Calculated properties

- Pb2HgMgAs3P in P1, triclinic: r²SCAN+rVV10 (remark: doubtful: it includes the strain energy of another functional's geometry) enthalpy of formation -0.05 eV atom⁻¹
- Ga2Al2PAs3 in Fmm2, -0.75% biaxial strain in the (001) plane: GFN1-xTB (tight binding) average volume per atom 22.3 Å^3/atom
- AlZnAgSc in F-43m, cubic: r²SCAN+rVV10 average Fermi velocity 8.535 10⁵ m/s
- InAgAt4 in I-4, tetragonal: PBEsol lowest q = 0 optical phonon frequency ν_opt (minus sign if imaginary) 19.81 cm⁻¹